baddeleyite (zirconium dioxide), substitutional silicon impurity at the zirconium site next to an oxygen interstitial, q = -2, 3-coordinate O site, point group C1 by PBEsol at r2SCAN's lattice -> mean Si–O distance over 4 neighbors of the defect Si atom in a 72-site cell with one k-point 1.667 Å, mean O–Zr distance over 2 neighbors of the defect O atom in a 72-site cell with one k-point 2.089 Å
cubic Y2O3 [Ia-3], F on O's site next to Si on Y's site, charge +2, C1 symmetry by PBEsol at r2SCAN's lattice -> interatomic distance d_Si–O from the defect Si, averaged over 4 adjacent O atoms 1.699 Å, interatomic distance d_F–Y from the defect F, averaged over 3 adjacent Y atoms 2.276 Å